First-principles data

rev-vdW-DF2 predicts that the decomposition of the BF adsorbate to B and F adatoms on molybdenum (111) (remark: this method missed its lab check) has an E$_a$ from the adsorbed reactant of 0.68 eV.
r²SCAN ΔSCF on r²SCAN+rVV10 geometries gives a surface Al atom (bonded to 6 Ru and 3 Al, and to Cl of the adsorbate; level with the adsorbate-free surface's top heavy atom; one of 3 alike) beside reacted SiMeCl3 (split into CH3Si (on Al and Ru) and 3 × Cl (on Al and Ru)) on clean RuAl(110) surface (coverage = 1.00/nm2) (remark: its lab check passed, but had no case like this; other products may be lower) an Al 2p3/2 BE shift from the substrate signal of 0.63 eV, a ΔBE_initial(Al 2p3/2) vs. substrate peak of 0.76 eV and a final-state term of ΔE$_B$(Al 2p3/2) relative to the substrate peak of -0.13 eV.
ωB97M-V//ωB97X-D3(BJ) gives the dissociative (e,2e) reaction of gas-phase TiOCl$_2$ leading to neutral TiOCl and the Cl⁺ ion (remark: not checked against measurements) an E$_{th}$ (thermochemical, 0 K) of 17.40 eV.
scalar-relativistic ωB97M-V gives an isolated neutral N–Ga atom pair (lowest-energy state found, classical scattering from the repulsive branch, as a function of c.m. collision energy) (remark: not checked against measurements) a MTCS at 100 eV of 2.19 Å², a MTCS at 300 eV of 1.23 Å², a MTCS at 1000 eV of 0.591 Å² and a MTCS at 3000 eV of 0.258 Å².
rev-vdW-DF2 gives Ru(CH3NC(CH3)NCH2)(Me-amd)(CO)2 adsorbed on Ru(10-11) (Me-amd: N,N'-dimethylacetamidinate) a longest Ru-C bond length in the adsorbate of 1.97 Å and a longest C-O bond length in the adsorbate of 1.24 Å.
HSE06 on r²SCAN geometries predicts that GaAs:Si (F-43m, N_Si = 6.9×10²⁰ cm⁻³, 3.12% of As sites) (neutral dopants on a regular lattice, r2SCAN cell of the dopant-free crystal, SOC off) (remark: this method missed its lab check) has a computed bandgap shift of the undoped host with the same number of holes and a uniform compensating background of -0.017 eV, an optical band gap widening (undoped host, same hole concentration, jellium background) of 0.424 eV, a hole effective mass from the plasma frequency (undoped host in jellium, same p) of 0.401 mₑ and an unscreened ħω_p (undoped host, same hole concentration in jellium) of 1.54 eV.
DFT (r2SCAN) predicts that an O atom (bonded to 2 Ga and 1 Zn; 2.68 Å from the defect) at an O vacancy holding one H (charge +1; as H on metal; the missing O was bonded to 1 In, 1 Ga and 2 Zn; nearest metals Ga at 1.7 Å, Zn at 2.1 Å, Zn at 2.3 Å, In at 2.8 Å and Ga at 3.5 Å) in non-crystalline In–Ga–Zn oxide with [In]:[Ga]:[Zn] = 1:3:2 (remark: not checked against measurements; a learned potential made the glass; without the cell's charged background, about 0.2 eV higher per unit of positive charge; with the core hole its sign may differ) has an initial-state chemical shift of the O 1s binding energy from its mean in the defect-free film of 0.35 eV and an O 1s BE shift (initial state only, same atom, defective minus pristine) of 0.11 eV.
r²SCAN+rVV10 gives a substrate-free Hf$_{0.5}$Zr$_{0.5}$O$_2$ film 6 cation layers thick, cut parallel to the (110) plane of the tetragonal P42/nmc crystal (indexed on a 3.6 × 3.6 × 5.2 Å cell, Hf and Zr in alternate planes, with 1 × (3 O replaced by 2 N) on each face per 26 Å² cell) (remark: not checked against measurements; the film left that phase as it relaxed, and what it became depends on the search) an average nearest-neighbour bond length in cation plane 1 starting from the higher-vacuum-level face of 2.088 Å, an average nearest-neighbour bond length in cation plane 2 starting from the higher-vacuum-level face of 2.126 Å, an average nearest-neighbour bond length in cation plane 3 starting from the higher-vacuum-level face of 2.136 Å, an average nearest-neighbour bond length in cation plane 4 starting from the higher-vacuum-level face of 2.136 Å, an average nearest-neighbour bond length in cation plane 5 starting from the higher-vacuum-level face of 2.126 Å and an average nearest-neighbour bond length in cation plane 6 starting from the higher-vacuum-level face of 2.088 Å.
PBEsol (partly with r²SCAN force constants) + T-matrix and Boltzmann transport gives nitrogen incorporated on the oxygen sublattice (N$_{\mathrm{O}}$) in alpha-alumina (RTA at 300 K, 1×10²⁰ cm⁻³ defects in the +5 charge state, N displaced on relaxation into an interstitial–vacancy-like pair, without phonon–carrier scattering) (remark: the same calculation in r2SCAN missed its lab check on dopants that give free carriers; the defect's scattering is probably a little low) a phonon frequency f_50 at 50% of the accumulated κ$_{ph}$ of 3.5 THz and a phonon mean free path at 50% cumulative thermal conductivity of 70 nm.
ωB97M-V/SMD//B3LYP-D4 with no outer waters and a literature proton hydration energy gives the acid–base equilibrium [NbO(OH)(H2O)4]²⁺ ⇌ H⁺ + [NbO(OH)2(H2O)3]⁺ in aqueous medium (remark: this method missed its lab check; the method's mean absolute error on like measurements is 4.1 log units) a dissociation constant (pKa, 25 °C) of -10.2 and a standard reaction Gibbs energy at 25 °C of -57.9 kJ/mol.
r²SCAN-D4//PBE0-D3(BJ) gives the gas-phase reaction Si(NEt2)4 + H2O → Si(NEt2)3(OH) + HNEt2 (remark: not checked against measurements) a ΔH$_{rxn}$ at 298 K of -50.5 kJ/mol.
HSE06-D3(BJ)//r²SCAN+rVV10 predicts that the reaction Hf* + Cl* + H2(g) → HfH* + HCl(g) at a top Hf atom (originally bonded to 4 O and 3 Cl) on chlorinated monoclinic HfO$_2$(-111) surface at a Cl coverage of 9.2 nm⁻² (surface area of 1.31 nm² per cell) (remark: not checked against measurements; includes the strain of a crowded layer; may include a rearrangement of the surface) has a ΔE of ligand uptake of 0.69 eV.
RPBE on rescaled r²SCAN geometries predicts that a helium interstitial (He$_{\mathrm{i}}$) in cubic W (tungsten) in Im-3m (lowest-energy site, He coordinated by 4 W, relative to He gas) (remark: not checked against measurements) has a solution energy E$_{sol}$ excluding zero-point energy of 6.51 eV and a solution energy including r2SCAN zero-point energy of 6.60 eV.
hybrid DFT (HSE06) predicts that polar orthorhombic (Pca21) Hf$_{0.5}$Zr$_{0.5}$O$_2$ with Sc on 3.12% of the cation sites and Ta on 3.12% of the cation sites (mechanically free, single Hf$_{15}$Zr$_{15}$ScTaO$_{64}$ SQS, monodomain, long axis as 1, polarization as 3, sign of P taken from the fluorite reference) (remark: not checked against measurements) has an elastic stiffness constant C$_{44}$ of 94 GPa, an elastic stiffness constant C$_{55}$ of 86 GPa and an elastic stiffness constant C$_{66}$ of 128 GPa.
DFT (r2SCAN) gives rhombohedral LiNbO$_3$ (lithium niobate) in R3c (LiNbO$_3$-type crystal, [10-10] compressive loading, cell otherwise free to relax) a lowest normal-mode frequency of a small supercell at 12% compression strain (center-of-mass translations omitted, negative for an unstable mode) of 2.81 THz and a lowest normal-mode frequency of a small supercell at 16% compression strain (center-of-mass translations omitted, negative for an unstable mode) of 1.81 THz.
scalar-relativistic r²SCAN gives an isolated neutral P–Fe atom pair (lowest state found, E(AB) − E(A) − E(B)) (remark: not checked against measurements) a potential energy of interaction with the atoms 0.5 Å apart of 783.2 eV, a potential energy of interaction with the atoms 0.6 Å apart of 454.1 eV, a potential energy of interaction with the atoms 0.7 Å apart of 271.1 eV, a potential energy of interaction with the atoms 0.8 Å apart of 157.5 eV, a potential energy of interaction with the atoms 0.9 Å apart of 92.02 eV and a potential energy of interaction with the atoms 1 Å apart of 55.23 eV.